* C4Te6 (P21/c, #14): rVV10 (remark: doubtful: it relaxed to a cell whose proportions differ from the given one's by over 8%) hole mass (harmonic mean over directions) 0.691 m_e
* ScWN3 (Pmc21, #26): DFT (r2SCAN) hole mass (harmonic mean over directions) 0.962 m_e
* NaLiCdSiS2Se2 (P1, #1): DFT (r2SCAN) (remark: doubtful) hole mass (harmonic mean over directions) 1.250 m_e
* SrGe2Br5Cl (Cm, #8): MS1 hole mass (harmonic mean over directions) 1.768 m_e
* ZnHgSn2O6 (R3): DFT (PBEsol) hole mass (harmonic mean over directions) 1.725 m_e, shear modulus (Hill average) 72.70 GPa, Young's modulus (Hill average) 191.0 GPa, elastic constant C11 300.7 GPa, elastic constant C12 142.5 GPa
* ZnCd3STe3 (R3m, #160): DFT (PBEsol) (remark: doubtful: the gap is so narrow that the bands may be inverted) hole mass (harmonic mean over directions) 0.126 m_e
* ScGe2SbSeS4 (Cm, #8): r2SCAN+rVV10 hole mass (harmonic mean over directions) 0.259 m_e
* double perovskite LiLa2NbO6: DFT (LDA) (remark: doubtful) hole mass (harmonic mean over directions) 1.438 m_e
* BaCaSbF (P4/nmm, #129): r2SCAN+SOC hole mass (harmonic mean over directions) 0.939 m_e
* Cd2Zn5S4Se3 (R3m): DFT (PBEsol) hole mass (harmonic mean over directions) 0.386 m_e, shear modulus (Hill average) 25.17 GPa, Young's modulus (Hill average) 66.99 GPa, elastic constant C11 99.20 GPa, elastic constant C12 49.67 GPa
* RbPbH2 (C2, #5): DFT (LDA) hole mass (harmonic mean over directions) 1.097 m_e
* KAlF2Cl2 (P4/mmm, #123): DFT (PBEsol) hole mass (harmonic mean over directions) 1.401 m_e, shear modulus (Hill average) 34.74 GPa, Young's modulus (Hill average) 86.35 GPa, elastic constant C11 139.0 GPa, elastic constant C12 19.49 GPa
* CdInPSe (R3m): WC hole mass (harmonic mean over directions) 0.087 m_e
* B3N2P (I-4m2, #119): MGGAC (remark: doubtful) hole mass (harmonic mean over directions) 0.303 m_e
* SrSnSSe (Pmm2, #25): LMBJ hole mass (harmonic mean over directions) 0.205 m_e
* La4Se5S (Pm, #6): DFT (PBEsol) hole mass (harmonic mean over directions) 0.710 m_e, shear modulus (Hill average) 26.45 GPa, Young's modulus (Hill average) 69.07 GPa, Poisson's ratio (Hill average) 0.306, longitudinal speed of sound in a polycrystal 4.082 km/s